Calculated properties

r2SCAN+rVV10//rev-vdW-DF2 run on POF3 on PF3-precovered Ir(111) (2.9 PF3/nm²), periodic surface cell of 1.03 square nanometres (remark: the same calculation in rev-vdW-DF2 missed its lab check on clean surfaces) finished: adsorption energy ΔE_ads (exothermic negative) = -0.75 eV, adsorption energy relative to that on the clean surface (positive = destabilized) = -0.11 eV
optB88-vdW//rev-vdW-DF2 run on cyclo[CH(CH2CH3)CH2CH2CH2CH2] adsorbed on Ru(10-15) (remark: the same calculation in rev-vdW-DF2 missed its lab check) finished: adsorption energy ΔE_ads (exothermic negative) = -1.11 eV, reaction energy of formation from gaseous CH4 and gaseous H2 = 3.55 eV
RPBE//rev-vdW-DF2 run on BI3 adsorbed on Mo(110) (remark: the same calculation in rev-vdW-DF2 missed its lab check; some starts fell apart, so it may be short-lived) finished: adsorption energy ΔE_ads (exothermic negative) = -0.37 eV, formation energy referenced to gas-phase HI, BH3 and H2 = -1.83 eV
vdW-DF2 run on Pt(acac)2 adsorbate on a clean Cu(111) slab, coverage 0.67 × 10¹⁴ cm⁻², molecular state (remark: the same calculation in r2SCAN+rVV10 missed its lab check) finished: adsorbate binding energy Eb (more negative = stronger binding) = -1.20 eV
RPBE-D3//r2SCAN+rVV10 run on HBr adsorbed on Si(100)-(2×1), with one Cl on each dimer atom, coverage 0.85 per nm², intact (remark: not checked against measurements) finished: adsorbate binding energy Eb (more negative = stronger binding) = -0.15 eV
HSE06-D3//r2SCAN+rVV10 run on Sb(NMe2)3 adsorbed on hydroxylated α-Al2O3(0001), with 15.3 bridging OH per nm², coverage 0.73 × 10¹⁴ cm⁻², molecular state (remark: not checked against measurements) finished: adsorbate binding energy Eb (more negative = stronger binding) = -1.02 eV
HSE06-D3//r2SCAN+rVV10 run on BuPO3H2 adsorbed on hydroxylated monoclinic HfO2(-111), with 2.3 terminal OH and 2.3 bridging OH per nm², coverage 0.76 × 10¹⁴ cm⁻², molecular state (remark: not checked against measurements; at best metastable, as a reacted form is lower in r2SCAN+rVV10) finished: adsorbate binding energy Eb (more negative = stronger binding) = -2.78 eV
HSE06-D3//r2SCAN+rVV10 run on SiMe3(NHSiMe3) adsorbed on bare anatase TiO2(101), coverage 0.52 × 10¹⁴ cm⁻², molecular state (remark: not checked against measurements) finished: adsorbate binding energy Eb (more negative = stronger binding) = -1.32 eV
RPBE-D3//r2SCAN+rVV10 run on ZnCl2 adsorbed on bare amorphous InGaZnO4, coverage 0.86 per nm², intact (remark: not checked against measurements; one small patch, and a learned potential made the glass) finished: adsorbate binding energy Eb (more negative = stronger binding) = -2.24 eV
RPA@PBEsol//r2SCAN+rVV10 run on GaMe3 adsorbed on α-quartz SiO2(0001) with 9.7 geminal silanols per nm², coverage 0.70 × 10¹⁴ cm⁻², molecular state (remark: not checked against measurements) finished: adsorbate binding energy Eb (more negative = stronger binding) = -0.46 eV
optB88-vdW//rev-vdW-DF2 run on PF3 adsorbed on Si-terminated IrSi(011) (axes b < a < c) (remark: the same calculation in rev-vdW-DF2 missed its lab check) finished: adsorption energy ΔE_ads (exothermic negative) = -1.26 eV, formation energy referenced to gas-phase HF, PH3 and H2 = -2.80 eV
RPA+rSE@PBEsol//r2SCAN+rVV10 run on AlMe2Cl adsorbed on β-Si3N4(0001) with 6.0 Si-H and 6.0 NH per nm², coverage 0.67 × 10¹⁴ cm⁻², molecular state (remark: not checked against measurements; counts from the monomer, though the vapour can be largely dimers) finished: adsorbate binding energy Eb (more negative = stronger binding) = -1.14 eV